PBEsol on rescaled r²SCAN geometries gives O trapped at a vacancy of Si in ZrSi2 [Cmcm] (the lowest of the inequivalent Si sites) (remark: not checked against measurements) a log10 of the vacancy-to-host-atom ratio at which half of the oxygen is trapped at 100 °C of -17.8, a log10 of the vacancy-to-host-atom ratio at which half of the oxygen is trapped at 400 °C of -10.1 and a log10 of the vacancy-to-host-atom ratio at which half of the oxygen is trapped at 800 °C of -6.6.